DFT results

crystal & system & functional & remark & result \\
\hline
α-cristobalite SiO$_{2}$(101) surface with 4.9 Cl atoms per nm² & tricarbonyl(trimethylenemethane)ruthenium adsorbed, A = 1.63 nm², P = 10 Pa & transition-state theory on rev-vdW-DF2//r2SCAN+rVV10 & not checked against measurements & log10(θ) at adsorption-desorption equilibrium for the intact molecule, 250 °C, reactions ignored -10.6 \\
W (110), bare & MoCl5 adsorbed on a full inhibitor layer of diethyl disulfide (bound by Et2S2 → 2 C2H5S*; 2.7 per nm²), less one molecule per cell,, A = 1.48 nm², P = 10 Pa & transition-state theory on optB88-vdW//r2SCAN+rVV10 & not checked against measurements; the inhibitors move aside, over an unknown barrier; with estimated vibrations & log10(θ) at adsorption-desorption equilibrium for the intact molecule, 400 °C, reactions ignored 0.0 \\